Task: estimate the DFT (r2SCAN) result for Ca3Rh2Zn (R-3c).
Answer: Rh 4d orbital occupancy per atom 9.0, EF-referenced center of mass of the occupied Rh 4d partial DOS -1.83 eV, Zn 3d orbital occupancy per atom 10 and EF-referenced center of mass of the occupied Zn 3d partial DOS -7.30 eV

Q: What does DFT (r2SCAN) give for AlBi2Pd8 (C2/m)?
A: The Pd 4d orbital occupancy per atom is 9.4, the EF-referenced center of mass of the occupied Pd 4d partial DOS is -2.71 eV, the Al 3p orbital occupancy per atom is 2.0, the EF-referenced center of mass of the occupied Al 3p partial DOS is -3.65 eV, the Bi 6s orbital occupancy per atom is 1.7 and the EF-referenced center of mass of the occupied Bi 6s partial DOS is -11.25 eV.

Task: estimate the r2SCAN+U result for Cr2CsO8Ti (C2/m).
Answer: Cs 5p orbital occupancy per atom 6.0, EF-referenced center of mass of the occupied Cs 5p partial DOS -7.86 eV, Cr 3d orbital occupancy per atom 3.9, EF-referenced center of mass of the occupied Cr 3d partial DOS -5.73 eV, Ti 3d orbital occupancy per atom 1.9 and EF-referenced center of mass of the occupied Ti 3d partial DOS -5.16 eV

Task: estimate the r2SCAN+rVV10 result for Ag2Br8CeSr (P-1).
Answer: Ag 4d orbital occupancy per atom 9.9, band center ε_4d − E_VBM of occupied Ag states -2.24 eV, Ce 5d orbital occupancy per atom 2.0, Ce 4f orbital occupancy per atom 1.0, band center ε_4f − E_VBM of occupied Ce states -1.52 eV and Br 4p orbital occupancy per atom 5.4